- Ag2ZnSiS4 (010) grown on SnF4 (001): r2SCAN+rVV10 with HSE06 band edges valence offset (film less substrate) 4.86 eV, conduction offset (film less substrate) 2.30 eV
- SrS (100) grown on CsBr (100): r2SCAN+rVV10 with HSE06 band edges valence offset (film less substrate) 2.54 eV, conduction offset (film less substrate) 0.391 eV
- KTaO3 (110) grown on cubic CdS (110): r2SCAN+rVV10 with HSE06 band edges valence offset (film less substrate) -1.42 eV, conduction offset (film less substrate) -0.103 eV
- tetragonal HfO2 (100) grown on tetragonal ZrO2 (100), coincidence cell 3: r2SCAN+rVV10 with HSE06 band edges valence offset (film less substrate) 0.172 eV, conduction offset (film less substrate) 0.784 eV
- MgO (100) grown on InGaSb2 (100) [zincblende (110)], coincidence cell 2: r2SCAN+rVV10 with HSE06 band edges valence offset (film less substrate) -1.98 eV, conduction offset (film less substrate) 4.60 eV
- ZnWO4 (110) grown on ScNbO4 (110), coincidence cell 4: r2SCAN+rVV10 with HSE06 band edges valence offset (film less substrate) -0.108 eV, conduction offset (film less substrate) -0.897 eV
- NaF (100) grown on LaCuO2 (01-12): r2SCAN+rVV10 with HSE06 band edges valence offset (film less substrate) -3.84 eV, conduction offset (film less substrate) 1.18 eV
- Fm-3m LiBr(110) on I-42d CuAlS2(101), fit 3: r2SCAN+rVV10 with HSE06 band edges valence offset (film less substrate) -2.37 eV, conduction offset (film less substrate) 0.626 eV
- NaBr (110) grown on cubic La2O3 (110): r2SCAN+rVV10 with HSE06 band edges valence offset (film less substrate) -0.902 eV, conduction offset (film less substrate) -0.475 eV
- LiF (100) grown on OsAl2 (001): r2SCAN+rVV10 with HSE06 band edges valence offset (film less substrate) -6.92 eV, conduction offset (film less substrate) 3.90 eV
- MgS (100) grown on NaF (100): r2SCAN+rVV10 with HSE06 band edges valence offset (film less substrate) 3.96 eV, conduction offset (film less substrate) -1.04 eV
- RbCl (110) grown on rhombohedral BaTiO3 (11-20): r2SCAN+rVV10 with HSE06 band edges valence offset (film less substrate) -1.02 eV, conduction offset (film less substrate) 1.60 eV
- tetragonal GeO2 (101) grown on SrAu2O4 (110): r2SCAN+rVV10 with HSE06 band edges valence offset (film less substrate) -0.647 eV, conduction offset (film less substrate) -0.0257 eV
- Fm-3m RbF(100) on P4/nmm ThOS(001): r2SCAN+rVV10 with HSE06 band edges valence offset (film less substrate) -1.64 eV, conduction offset (film less substrate) 4.26 eV
- ZnO (10-10) grown on ScNbO4 (010): r2SCAN+rVV10 with HSE06 band edges valence offset (film less substrate) 1.13 eV, conduction offset (film less substrate) -1.49 eV
- P21/c TaON(11-1) on P21/c HfO2(11-1): r2SCAN+rVV10 with HSE06 band edges valence offset (film less substrate) 1.08 eV, conduction offset (film less substrate) -1.51 eV